Computed values

r²SCAN+rVV10 run on amorphous phase of SrTiO₃, reaction Sr-O + H2 → Sr-H + H-O of one molecule with one Sr-O bond, for cleavage of one typical Sr–O bond of length 2.48 Å, Sr center bound to 6 O, departing O bound to 1 Ti and 3 Sr, angles at O of 99°, 110° and 149° to the bond (remark: this method missed its lab check on reaction energies; a learned potential made the glass; other bonds change too; the search is unsure in glasses with a metal; reducing the cations instead may be far more favourable; the attacked bond doesn't fully break) finished: reaction energy relative to the gas-phase molecule and the pristine glass (negative = exothermic) = 0.93 eV
HSE06+D3(BJ)//r²SCAN+rVV10 run on a 4-atom In cluster on 4H-SiC(0001), with one H on each top Si atom, lowest form found, unreacted with the surface (remark: the same calculation in r2SCAN+rVV10 missed its lab check; a larger cell may hold a lower, longer shape) finished: energy per atom to break the cluster up completely into isolated adatoms on the surface = 1.01 eV, cluster binding energy per atom with respect to atoms in vacuum (> 0 if bound) = 1.57 eV, E_frag (2 + 2 atoms, fragments adsorbed) = 1.74 eV
r²SCAN on r²SCAN+rVV10 geometries run on hydroxylated (1̄11) face of monoclinic-phase HfO₂ bearing 2.3 terminal and 2.3 bridging OH groups per square nanometer, C atom (in C10H24N3W; bonded to N and 3 C; C-N 1.50 Å, C-C 1.53 to 1.54 Å) of the adsorbed product of the step O-H* + W(NtBu)2(NMe2)2 → O-W(NtBu)2(NMe2)* + HNMe2, adsorbed at an areal density of 0.76/nm² (remark: the product may have lower forms) finished: ground-state q_Bader(C) = 0.39 e, final-state Bader charge of C, including the core-hole charge = -0.69 e, adsorbate Bader electron gain in the core-hole state (overstates charge transfer) = 0.18
r²SCAN run on W [Im3̄m, #229], Ca solute (remark: this method missed its lab check on differences between solutes) finished: equilibrium activation enthalpy of vacancy-assisted diffusion, with its most stable site as the zero of energy = 5.05 eV
r²SCAN+rVV10 run on bare Mo(110), band of the bend of CH bonded to two C and Mo (the lower in wavenumber of 2 such; one mode per cell) at the reacting site before the step C5H5* → C5H4* + H* (earlier: Cp is adsorbed alone), 1.1 nm² cell (remark: such values missed their lab check in r2SCAN+rVV10) finished: harmonic vibrational frequency = 673 1/cm
LAK on r²SCAN geometries run on amorphous 10:1:1 indium-gallium-zinc oxide, O atom (bonded to 3 In; 1.73 Å from the defect) at interstitial H (charge -1; as a hydroxyl; nearest metals In at 2.7 Å, In at 2.8 Å, In at 2.8 Å, In at 3.0 Å and In at 3.0 Å) (remark: such values missed their lab check; a learned potential made the glass; metals trap two of the electrons, and in HSE06 such forms are almost never as stable as charge +1; includes a lasting rearrangement of the glass) finished: nuclear quadrupole coupling constant C_Q of ¹⁷O = 2.94 MHz
r²SCAN run on amorphous Ga-Zn oxide (Ga:Zn = 5:1), Ga atom (bonded to 4 O; 3.92 Å from the defect) at an O vacancy with one H 3.9 Å away (charge +1; as H on metal; the missing O was bonded to 3 Ga; the metals nearest to the vacant site are Ga at 1.8 Å, Ga at 2.1 Å, Ga at 2.4 Å, Ga at 2.9 Å and Ga at 3.2 Å) (remark: such values missed their lab check; a learned potential made the glass) finished: NQCC C_Q for Ga-71 = -19.8 MHz, quadrupolar asymmetry parameter η_Q = 0.30
binary-encounter-Bethe (BEB) theory on G0W0 levels//ωB97X-D3(BJ) run on gaseous ZnFCl, name: chlorofluorozinc (remark: not checked against measurements) finished: Maxwellian electron-impact ionization rate coefficient at T_e = 2 eV = 7.2e-17 m³/s, Maxwellian electron-impact ionization rate coefficient at T_e = 3 eV = 8.2e-16 m³/s, Maxwellian electron-impact ionization rate coefficient at T_e = 5 eV = 6.7e-15 m³/s, Maxwellian electron-impact ionization rate coefficient at T_e = 10 eV = 4.1e-14 m³/s
r²SCAN run on C on Si's site near the interface of nitrided SiO2 on the polar faces of 4H-SiC, 1.1 Å into the 4H-SiC from interface 2, the C face, (000-1), of 4H-SiC against nitrided SiO2, at a site bonded to 2 C + 2 N, Fermi level at the VBM of 4H-SiC, against graphite and Si (remark: one site in one model; includes a wider rearrangement of the stack; its rebonding leaves an atom further out short of a bond; not converged with the cell's size; not checked against measurements) finished: E_f (q = +2) = 3.93 eV
harmonic transition-state theory on rev-vdW-DF2 run on the reaction PH2* → PH* + H* on Mo/Si-terminated tetragonal MoSi2(110) (remark: this method missed its lab check on barriers; the saddle is mainly another motion than the bond's breaking) finished: log10(k_1/s⁻¹), forward step, T = 200 °C = 7.6, log10(k_1/s⁻¹), forward step, T = 300 °C = 8.7, log10(k_1/s⁻¹), forward step, T = 400 °C = 9.5, log10 k_b (s⁻¹ per site, unit coverages) at 300 °C = 4.7
rev-vdW-DF2//r²SCAN+rVV10 run on bare (111) facet of bixbyite-structured Y₂O₃, reaction YCl3(CH3CN)2* + 3 H* (on O) → Y vacancy holding 3 H + YCl3(CH3CN)2(g) at a top Y atom (originally bonded to 5 O), in-plane supercell area: 1.94 nm2 (remark: not checked against measurements; a state may be metastable) finished: desorption energy of the volatile etch product = 5.34 eV
HSE06 run on hexagonal La₂O₃ [P3̄m1, #164], Ge(La)-Ge(La) associate, charge -1, spin 1/2, about C1 symmetry, nucleus: La with 7 O at 2.30 to 2.93 Å, 3.82 Å from the atom with the most spin (remark: this charge is never the stable one; the isotropic part lacks core polarization) finished: ¹³⁹La A-tensor principal component (smallest in magnitude) = 29.2 MHz, intermediate-magnitude principal value of the ¹³⁹La hyperfine tensor = 29.3 MHz, largest-magnitude principal value of the ¹³⁹La hyperfine tensor = 36.7 MHz